rev-vdW-DF2//r²SCAN+rVV10 predicts that the reaction Hf(NMe2)4 → Hf(NMe2)3* + NMe2* (Hf(NMe2)4 = tetrakis(dimethylamido)hafnium) at a full inhibitor layer of phenol (bound by phenol → C6H5O* + ½ H2; 2.7 per nm²) on bare tungsten(110) (1.48 nm² cell) (remark: not checked against measurements) has a saddle-point energy relative to the isolated reactants of 0.61 eV, a barrier height measured from the adsorbed state of 1.46 eV, an increase in TS energy caused by the inhibitor, relative to the uninhibited surface, each at its best site of 3.61 eV and a final-state energy with products adsorbed, relative to reactants at infinite separation of -0.29 eV.
rev-vdW-DF2//r²SCAN+rVV10 predicts that the reaction SiH2(NEt2)2 → SiH(NEt2)2* + H* (SiH2(NEt2)2 = bis(diethylamino)silane) at a full inhibitor layer of butanethiol (bound by BuSH → C4H9S* + ½ H2; 5.7 per nm²), less one molecule per cell, on bare ruthenium(0001) (1.57 nm² cell) (remark: not checked against measurements; an unconfirmed saddle) has a saddle-point energy relative to the isolated reactants of 0.91 eV and a barrier height measured from the adsorbed state of 1.50 eV.
transition-state theory on optB88-vdW//r²SCAN+rVV10 gives the reaction Ru(C6H6)(chd·H)* + H2 → RuH(C6H6)* + chd·H2 on a-TiO2 at 4.1 OH nm⁻² with surface-bound O-Ru(C6H6)(chd·H)* from the Ru(C6H6)(chd) + O-H* step that moves H onto chd (1.46 nm² cell, gas at 10 Pa) (remark: not checked against measurements; a lower path may exist; one patch of a glass that a learned potential made) a log10 of the site-normalized net reaction rate in s⁻¹ at 150 °C, with competing channels neglected of -7.0, a log10 of the site-normalized net reaction rate in s⁻¹ at 250 °C, with competing channels neglected of -4.7, a log10 of the site-normalized net reaction rate in s⁻¹ at 350 °C, with competing channels neglected of -3.1 and a log10 of the site-normalized net reaction rate in s⁻¹ at 450 °C, with competing channels neglected of -1.9.
transition-state theory on optB88-vdW//r²SCAN+rVV10 gives trimethylindium adsorbed on a full inhibitor layer of (dimethylamino)trimethylsilane (bound by SiMe3(NMe2) + H* → SiC3H9* + C2H7N; 2.5 per nm²) on a-HfO2 (6.7 OH/nm²) (1.19 nm² cell, gas at 10 Pa) (remark: not checked against measurements; one patch of a glass that a learned potential made; with estimated vibrations) a log10 of the equilibrium fractional coverage by the intact molecule at 250 °C, ignoring reactions of -10.7.
optB88-vdW//r²SCAN+rVV10 gives the reaction MoO2Cl2 → MoO2Cl2* (between the inhibitors) at a full inhibitor layer of CF3C2H4SH (bound by CF3C2H4SH → C3H4SF3* + ½ H2; 5.9 per nm²) on bare Mo(110) (1.54 nm² cell) (remark: not checked against measurements; the inhibitors move aside, over an unknown barrier; the top may be a constrained point on the way into the layer) a saddle-point energy relative to the isolated reactants of 2.93 eV.
r²SCAN+rVV10 predicts that the reaction Ru(tmm)(CO)3 → Ru(tmm)(CO)2* + CO* (Ru(tmm)(CO)3 = tricarbonyl(trimethylenemethane)ruthenium) at a full inhibitor layer of diethyl sulfide (bound by Et2S → C2H5S* + C2H5*; 2.2 per nm²), less one molecule per cell, on clean (100) surface of TiN (1.78 nm² cell) (remark: not checked against measurements) has a final-state energy with products adsorbed, relative to reactants at infinite separation of -0.97 eV.
transition-state theory on r²SCAN+rVV10 gives the reaction O-H* + MoF6 → O-MoF5* + HF at a full inhibitor layer of bis(dimethylamino)dimethylsilane (bound by SiMe2(NMe2)2 + H* → SiC4H12N* + C2H7N; 1.8 per nm²) on a-Al2O3 (7.2 OH/nm²) (1.11 nm² cell, gas at 10 Pa) (remark: not checked against measurements; from a constrained structure, not a true saddle; one patch of a glass that a learned potential made; the slab has a lower form; the top may be a constrained point on the way into the layer; with estimated vibrations) a log10 of the site-normalized net reaction rate in s⁻¹ at 250 °C, with competing channels neglected of 0.6 and a log10 of the site-normalized net reaction rate in s⁻¹ at 400 °C, with competing channels neglected of 0.3.
r²SCAN+rVV10 gives the reaction Ru(tmm)(CO)3 → Ru(tmm)(CO)2* + CO* (Ru(tmm)(CO)3 = tricarbonyl(trimethylenemethane)ruthenium) at a full inhibitor layer of imidazole (bound by imidazole → C3H3N2* + ½ H2; 6.1 per nm²) on bare copper(111) (1.48 nm² cell) (remark: not checked against measurements; a higher saddle may lie on the way; a surface atom is drawn up, over an unknown barrier; from a constrained structure, not a true saddle) a saddle-point energy relative to the isolated reactants of 2.36 eV, a barrier height measured from the adsorbed state of 2.81 eV and an increase in TS energy caused by the inhibitor, relative to the uninhibited surface, each at its best site of 2.98 eV.
r²SCAN+rVV10 predicts that the reaction Si-H* + Si3H8 → Si-SiH3* + SiH3(SiH3) on Si(110) covered by a monolayer of hydrogen (one atom bound to each uppermost Si) (1.25 nm² cell) has a new silicon–silicon (Si–Si) bond length in the product of 2.36 Å.
transition-state theory on rev-vdW-DF2//r²SCAN+rVV10 predicts that the reaction Ru(dmbd)(CO)2* + H2 → Ru(dmbd)(CO)(H2)* + CO on wurtzite CoO(0001) with 5.7 bridging OH per nm² (a model of cobalt's native oxide), carrying the product of Ru(dmbd)(CO)3 → Ru(dmbd)(CO)2* + CO (1.40 nm² cell, gas at 10 Pa) (remark: not checked against measurements; a higher saddle may lie on the way; a lower path may exist; other bonds change too; the ligand could probably leave far faster unaided; this method nearly closes the oxide's gap; with estimated vibrations) has a log10 of the site-normalized net reaction rate in s⁻¹ at 150 °C, with competing channels neglected of -11.2, a log10 of the site-normalized net reaction rate in s⁻¹ at 250 °C, with competing channels neglected of -8.0, a log10 of the site-normalized net reaction rate in s⁻¹ at 350 °C, with competing channels neglected of -5.8 and a log10 of the site-normalized net reaction rate in s⁻¹ at 450 °C, with competing channels neglected of -4.3.
transition-state theory on rev-vdW-DF2//r²SCAN+rVV10 gives dicarbonyl(cyclopentadienyl)cobalt adsorbed on a full inhibitor layer of acetic acid (bound by AcOH + OH* → C2H3O2* + H2O; 0.7 per nm²) on methylated amorphous SiO2 (a model of SiOCH), with 2.8 Si-CH3 and 1.4 OH per nm² (1.45 nm² cell) (remark: not checked against measurements; one patch of a glass that a learned potential made; the slab may have a lower form; with estimated vibrations) an activation energy of non-dissociative desorption at 250 °C (Arrhenius) of 0.47 eV, a lg(k_des/s⁻¹), molecular desorption, T = 150 °C of 11.5 and a lg(k_des/s⁻¹), molecular desorption, T = 250 °C of 12.6.
transition-state theory on r²SCAN+rVV10 predicts that H2O adsorbed on a full inhibitor layer of butyltrihydroxysilane (bound by Si(nBu)(OH)3 + NH2* → SiC4H11O3* + NH3; 3.4 per nm²) on a-Si3N4 slab terminated by NH2 (4.3 nm⁻²) and NH (4.3 nm⁻²) (1.16 nm² cell) (remark: this method missed its lab check on layers' densities and losses; one patch of a glass that a learned potential made; the slab has a lower form) has an activation energy of non-dissociative desorption at 250 °C (Arrhenius) of 0.45 eV, a log10(ν_des / s⁻¹) for desorption of the intact molecule at 250 °C of 16.5, a lg(k_des/s⁻¹), molecular desorption, T = 150 °C of 11.2, a lg(k_des/s⁻¹), molecular desorption, T = 250 °C of 12.2 and a lg(k_des/s⁻¹), molecular desorption, T = 350 °C of 12.9.